Calculated properties

According to HSE06+rVV10 on r²SCAN+rVV10 geometries, single Bi atom on free-standing graphene with a C monovacancy whose 3 edge atoms are substituted by N (remark: the same calculation in r2SCAN+rVV10 missed its lab check) has a binding energy (at its deepest site, against the free atom, positive if bound) of 2.07 eV, an energy relative to the free atom (at the transition state for passing through) of 3.75 eV, an energy relative to an adatom on the pristine sheet (at its deepest site) of -1.87 eV and an energy relative to an adatom on the pristine sheet (at the transition state for passing through) of 3.94 eV.